O interstitial near the amorphous Hf$_{0.5}$Zr$_{0.5}$O$_{2}$/amorphous SiO$_{2}$ interface, 4.0 Å deep in amorphous Hf$_{0.5}$Zr$_{0.5}$O$_{2}$ measured from interface 1, +2 state with 3 Hf and 1 O neighbours, -2 state with 1 Hf and 1 Si neighbours by HSE06 (remark: one site in one model; includes a wider rearrangement of the stack; the defect moves or rebonds away from this site; not converged with the cell's size; its depth differs with its charge; this method missed its lab check; includes rebonding) → ΔQ (0/-2) 33.3 amu^½ Å
H_i near the HfO$_{2}$/GaAs(001) interface with Ga termination, 0.7 Å into the amorphous HfO2 from interface 2, the lower cation-terminated (001) face of GaAs against HfO2, bonded to 1 O at charge +1, bonded to 1 O at charge -1 by HSE06 (remark: one site in one model; a metastable level; the H stays a proton, with its electrons on the stack's own atoms; this method missed its lab check; includes rebonding) → ΔQ (0/-1) 17.6 amu^½ Å
diamond-cubic Ge in Fd$\bar{3}$m, Al-N pair (Al$_\text{Ge}$–N$_\text{Ge}$), spin magnetic moments of 1 and 0 μB in charge states -1 and -2, respectively by r2SCAN (remark: one charge is never the lowest (negative U)) → ΔQ (-1/-2) 3.38 amu^½ Å, ΔR$_{max}$ between charge states -1 and -2 0.39 Å
monoclinic HfO$_{2}$ in P2$_{1}$/c, Ba-Ta pair (Ba$_\text{Hf}$–Ta$_\text{Hf}$), net spin moment: 1 μB for charge 0, 0 μB for charge -1, metastable defect configuration for charge -1 by HSE06 (remark: one charge is never the lowest (negative U)) → ΔQ (0/-1) 4.81 amu^½ Å, ΔR$_{max}$ between charge states 0 and -1 0.29 Å
monoclinic ZrO$_{2}$ in P2$_{1}$/c, substitutional Mn impurity at the Zr site, spin magnetic moments of 1 and 2 μB in charge states +2 and +1, respectively by DD-r2SCAN (remark: the spin is unsure; may be a broken-symmetry spin state) → ΔQ (+2/+1) 2.46 amu^½ Å, ΔR$_{max}$ between charge states +2 and +1 0.22 Å
zinc-blende GaP in F$\bar{4}$3m, substitutional Pt impurity at the Ga site, spin magnetic moments of 2 and 3 μB in charge states +1 and 0, respectively by HISS (remark: the spin is unsure) → ΔQ (+1/0) 1.68 amu^½ Å, ΔR$_{max}$ between charge states +1 and 0 0.09 Å
rutile GeO$_{2}$, substitutional Hg impurity at the Ge site, spin magnetic moments of 2 and 1 μB in charge states 0 and -1, respectively by r2SCAN → ΔQ (0/-1) 0.95 amu^½ Å, ΔR$_{max}$ between charge states 0 and -1 0.09 Å
4H-SiC, S-vacancy pair (S$_\text{C}$–Va$_\text{C}$), hk configuration on C sites, total magnetic moment 1 μ_B for q = +3 and 0 μ_B for q = +2 by r2SCAN (remark: the pair isn't bound at some charges) → ΔQ (+3/+2) 1.42 amu^½ Å, ΔR$_{max}$ between charge states +3 and +2 0.13 Å